A strontium atom occupying a rubidium lattice site in RbTe in Pbam, no. 55 (site fraction 1/16) was studied in HSE06 (remark: doubtful: the cells may be in different spin or electronic states, so their differences needn't come from the stated change), where its computed largest gap near EF equals 1.239 eV.
A neutral interstitial oxygen atom in P5ScY4 in I4/m, no. 87 (calculated in a cell of 30 atoms) was studied in SCAN+rVV10, where its DOS near EF (about ±0.4 eV) equals 0.082 states/eV per atom.
Within PBEsol, AlCo4W in P-3m1, no. 164 is found to have a formation energy of -0.1 eV atom⁻¹.
An isolated sheet of BiInSb2Te6 in Pm, no. 6 (2-layer-thick film) was studied in LDA (remark: doubtful: the gap is so narrow that the bands may be crossed or inverted), where its computed smallest valence-to-conduction band gap at the same k-point equals 0.477 eV.
Within PBEsol+SOC, CoNi2Ru in R-3m, no. 166 is found to have a magnetization M of 0.6 Bohr magnetons per atom.
Within rev-vdW-DF2, an isolated sheet of As2Ge2Sr in R-3m, no. 166 (2-layer-thick film) is found to have a valence band maximum below the vacuum level of 4.3 eV.
Within HSE06, FeO3Sr2 in Immm, no. 71 is found to have a computed band gap of 1.6 eV.
Within PBEsol, a germanium atom occupying a gallium lattice site (next to 8 Ga, 2 La and 2 Sc) in Ga6LaSc in P4/mmm, no. 123 (site fraction 1/24) is found to have an energy of substitution of -0.1 eV.
Within r2SCAN, the (10-10) surface of Ag2Cr2TiSe6 in P-31m (10.8 Å film) is found to have a computed band gap of 0.3 eV.
Within HSE12, a neutral phosphorus vacancy defect in As3In6P2Sb in P2/m, no. 10 (calculated in a cell of 24 atoms) is found to have a DOS near EF (about ±0.4 eV) of 0.252 states/eV per atom.
Pt substituting for Co in inverse Heusler Mn2CoGe in F-43m (1 in 8) was studied in SOGGA (remark: doubtful), where its DOS near EF (about ±0.4 eV) equals 0.757 states/eV per atom, its spin polarisation of the electronic states near the Fermi level equals 66.53 %, its M_tot per cell equals 25.01 μB and its maximum spin magnetic moment on a single atom equals 2.718 μB.
A slab cut parallel to the (110) plane of Ge4MoW (around 9 Å in thickness) was studied in HSE12, where its computed band gap equals 0.0 eV.